Computed values

LAK on r2SCAN geometries predicts that W-doped Zn2SnO4 (P4122) with 6.25% of the Sn sites substituted (7.7×10²⁰ cm⁻³) (periodic dopants in the neutral charge state, lattice vectors of the r2SCAN-relaxed undoped host, spin-orbit effects omitted) (remark: not checked against measurements; dopant states pin the Fermi level, so the carrier count is an estimate) has a mean energy of the minority-spin W d level in the conduction band (above the valence band edge) of 4.04 eV, a bottom of the minority-spin W d level in the conduction band (above the valence band edge) of 3.78 eV, a top of the minority-spin W d level in the conduction band (above the valence band edge) of 4.42 eV, a filling of the minority-spin W d level in the conduction band of 0.0 % and a share on W of the minority-spin W d level in the conduction band of 59 %.
TASK on r2SCAN geometries predicts that Zn2SnO4 (P4122) with W on 12.5% of the Zn sites (3.1×10²¹ cm⁻³) (periodic array of neutral dopants, site beside 6 O, at the undoped r2SCAN lattice, site symmetry 2, no spin-orbit coupling) (remark: not checked against measurements; the valence band edge is ill-defined) has a mean energy of the minority-spin W d level in the conduction band (above the valence band edge) of 6.11 eV, a bottom of the minority-spin W d level in the conduction band (above the valence band edge) of 5.28 eV, a top of the minority-spin W d level in the conduction band (above the valence band edge) of 6.65 eV, a filling of the minority-spin W d level in the conduction band of 0.0 % and a share on W of the minority-spin W d level in the conduction band of 55 %.